Simulation summary

- oxygen vacancy in low-density amorphous InGaZnO4 (5.24 g/cm³), 168-atom sample no. 2: r2SCAN + transition-state theory (remark: a learned potential made the glass; not checked against measurements) lg(D / cm² s⁻¹) at 100 °C for q = +2 -20.8, lg(D / cm² s⁻¹) at 200 °C for q = +2 -16.9, lg(D / cm² s⁻¹) at 300 °C for q = +2 -14.3, lg(D / cm² s⁻¹) at 400 °C for q = +2 -12.5
- CH2CO(ads) on Rh(111): detailed balance with unit sticking on optB88-vdW//rev-vdW-DF2 (remark: the same calculation in rev-vdW-DF2 missed its lab check on binding energies) log10 of the desorption rate constant in s⁻¹ at 200 °C 0.2, log10 of the desorption rate constant in s⁻¹ at 300 °C 3.3, log10 of the desorption rate constant in s⁻¹ at 400 °C 5.4
- C dangling bond back-bonded to three Si atoms near the interface of SiO2 on the polar faces of 4H-SiC (model 3), 0.9 Å into the 4H-SiC from interface 2, the C face, (000-1), of 4H-SiC against SiO2: HSE06 (remark: one site in one model; one charge is only metastable; this method failed its lab check) +1/0 CTL referenced to the 4H-SiC VBM -0.16 eV
- the reaction Al(C2H5)3* → Al(C2H5)2* + C2H5* on Al/Ni-terminated NiAl(110) precovered with 3.0 (Cp) per nm², 1.64 nm² cell: harmonic transition-state theory on rev-vdW-DF2 (remark: this method missed its lab check on clean surfaces' barriers; may be too fast, as any rise to the separated fragments isn't counted) log10 k_fwd (s⁻¹) at 200 °C -5.1, log10 k_fwd (s⁻¹) at 300 °C -2.4, log10 k_fwd (s⁻¹) at 400 °C -0.5, log10 of the reactive sticking coefficient at 300 °C, neglecting site blocking by the layer -12.8
- uncovered (0001) face of ruthenium, C atom (in C5H4; bonded to 2 C, and to 3 Ru of the surface) of the adsorbed product of the step C5H5* → C5H4* + H* (earlier: Cp is adsorbed alone), coverage 0.99 per nm²: r2SCAN on r2SCAN+rVV10 geometries (remark: the product may have lower forms) Q_Bader of C (ground state) -0.28 e, Bader charge of C with the core hole (hole charge included) -1.01 e, adsorbate's uptake of Bader electrons in response to core ionisation (overstates the charge transfer) 0.98
- the reaction BHI* → BI* + H* on Mo(321): rev-vdW-DF2 (remark: this method missed its lab check; a lower path, on which other bonds change too, may exist; further bonds break past the saddle) reaction barrier measured from the adsorbed reactant 0.75 eV
- gas-phase reaction Rh(acac)(cod) + H2 → RhH(cod) + Hacac, acac: acetylacetonato, cod: 1,5-cyclooctadiene: transition-state theory on r2SCAN-D4//PBE0-D3(BJ) (remark: not checked against measurements; the saddle lies below the separated products; oxidative addition wasn't searched) log10 of the effective first-order rate constant in s⁻¹ for 100 Pa of coreactant at 200 °C -8.8, log10 of the effective first-order rate constant in s⁻¹ for 100 Pa of coreactant at 300 °C -5.3, log10 of the effective first-order rate constant in s⁻¹ for 100 Pa of coreactant at 400 °C -3.8
- Si-I, substitutional Au atom, charge 0, spin 1/2, about C1 symmetry, nucleus: Si with 3 Si at 2.30 to 2.39 Å and 1 Au at 2.41 Å, 3.82 Å from the atom with the most spin: r2SCAN on HSE06 geometries (remark: not the lowest state that a search found; the ground state is unsure; rough, as it's sensitive to the k-mesh; the isotropic part lacks core polarization) A_iso(²⁹Si) 50.2 MHz, ²⁹Si anisotropic HFCC A_aniso (A∥ = A_iso + 2A_aniso) 9.34 MHz
- dried a-SiO2 with strained, exposed Si sites and 1.4 free OH/nm², reaction O-H* + PH3 → O-PH2* + H2, 1.45 nm² cell: rev-vdW-DF2//r2SCAN+rVV10 (remark: r2SCAN+rVV10 missed its lab check on barriers; one patch of a glass that a learned potential made; other bonds change too; the slab has a lower form) ETS − EIS, with the adsorbed state as initial state (IS) 3.06 eV, energy of the transition state with respect to the separated reactants 2.45 eV
- TiAl (space group P4/mmm), V_Ti–P complex, P next to 7 Ti and 5 Al, one Al atom moved from its own site to a site of Ti, including the vacancy's formation, P taken from P2 gas, removed Ti referred to the pure element: r²SCAN (remark: not checked against measurements; run without spin, though r2SCAN would give the crystal moments) dissolution energy neglecting zero-point vibrations -1.32 eV, ZPE-corrected solution energy -1.31 eV
- free-standing (001) slab of polar orthorhombic (Pca21) Hf0.5Zr0.5O2 with 6 cation layers, polar axis c, Hf and Zr in alternate planes, with 2 NH3 taken up on each face per 26 Å² cell, faces named by its polarization as cut: one-shot HSE06 on r2SCAN+rVV10 orbitals and geometries (remark: not checked against measurements; the lowest empty level may be a vacuum state; the film left that phase as it relaxed, and what it became depends on the search; sensitive to the arrangement of H; the k-mesh can miss a band edge) electron affinity E_vac − EC on the side with positive bound polarization charge 0.53 eV, Eea (negatively polarised face) 1.69 eV, calculated energy gap (counting any surface states) 3.97 eV
- the reaction TiF* + H* → Ti* + HF* on Al-terminated Al3Ti(110): harmonic transition-state theory on RPBE//rev-vdW-DF2 300 °C reverse rate constant per site at unit coverages, log10(k/s⁻¹) 11.1
- trigonal YOF, W dopant on an Y site, in the growth that favours it most, with chemical potentials relative to the elements of 0 eV for W and -4.87 eV for Y: r2SCAN with HSE06 band edges (remark: not checked against measurements) E_form at the VBM (q = -3) 20.78 eV, formation energy with the Fermi level at midgap 2.10 eV
- [Cu(C3H4N2)2(H2O)4]2+ in water, octahedral, doublet, ligand bound by 2 ring N, protonated at ring N ×2; ligand, in any protonation state: pyrazole: B3LYP-D4/C-PCM with no outer waters highest harmonic vibrational frequency 3846 1/cm
- gaseous Ga(MeCp), name: (methylcyclopentadienyl)gallium: binary-encounter-Bethe (BEB) theory on Hartree-Fock orbitals with an ωB97M-V threshold (remark: not checked against measurements) electron-impact total ionization cross section (TICS) at 70 eV 16.8 Å², electron-impact total ionization cross section (TICS) at 100 eV 16.2 Å², electron-impact total ionization cross section (TICS) at 200 eV 12.8 Å², electron-impact total ionization cross section (TICS) at 500 eV 7.65 Å², electron-impact total ionization cross section (TICS) at 1000 eV 4.71 Å²
- removal of one oxygen atom from an isolated CrO2Br2 molecule to leave CrOBr2: PBE0-D3(BJ)//ωB97X-D3(BJ) (remark: not checked against measurements; the double hybrid and the other functionals disagree) dissociation energy at 0 K 3.60 eV
- a-InGaO (In:Ga = 1:1), Ga atom (bonded to 4 O at 1.83 to 1.88 Å) (the higher in coupling of 2 such), defect-free, quenched sample 4: r2SCAN with semicore states (remark: such values missed their lab check; a learned potential made the glass) C_Q (e²qQ/h) of ⁷¹Ga 19.6 MHz
- Ga2O3 in the amorphous phase, O atom (bonded to 3 Ga at 1.87 to 1.97 Å) (the highest in coupling of 3 such), defect-free, quenched sample 2: HSE06 on r2SCAN geometries (remark: such values missed their lab check; a learned potential made the glass) C_Q(¹⁷O) 6.14 MHz
- CaNi2Ge2 (space group I4/mmm), r2SCAN structure: PBEsol + Boltzmann transport with a constant mean free path (remark: the same calculation in r2SCAN missed its lab check) 295 K Hall concentration (unsigned, from the mean Hall coefficient) 13.8 ×10²² cm⁻³, Hall mobility per nanometre of carrier mean free path (T = 295 K) 0.466 cm²/(V s)
- gas-phase dissociative ionization e⁻ + SnMe(NMe2)3 → Sn(NMe2)3 + CH3⁺ + 2 e⁻: r2SCAN-D4//ωB97X-D3(BJ) (remark: not checked against measurements) thermochemical threshold Eth(0 K) 12.33 eV
- bare (-111)-oriented monoclinic HfO2 surface, ordered monolayer of the thiol C11H25NS (R-SH → RS* + H*, R = 11-aminoundecyl, H* on a surface anion), 2.29 molecules per nm², 1 per cell: rev-vdW-DF2 (remark: this kind of calculation missed its lab check; such changes were mostly too negative) Φ_coated − Φ_uncoated (step in E_vac at zero band bending) -1.52 eV
- CH3CC adsorbed on Mo/N-terminated β-Mo2N(001): rev-vdW-DF2 minimum bond length from adsorbed-species carbon to surface molybdenum 2.15 angstrom, maximum C-C bond length within the adsorbate 1.49 angstrom, adsorbate C–H bond length 1.10 angstrom
- Sc-doped wurtzite GaN with Sc on 41.7% of cation sites, (0001) film at +2% biaxial strain, one quasi-random Ga28Sc20N48 cell, single domain: PBEsol (remark: not checked against measurements) stress-form piezoelectric constant (e33) 2.91 C/m2, stress-form piezoelectric constant (e31) -0.51 C/m2, stress-form piezoelectric constant (e15) -0.14 C/m2, e31,f -2.92 C/m2
- gas-phase negative ion formation via e⁻ + SeO2Cl2 → SeOCl2 + O⁻: B2GP-PLYP-D3(BJ)//ωB97X-D3(BJ) (remark: not checked against measurements) thermochemical threshold Eth(0 K) 0.76 eV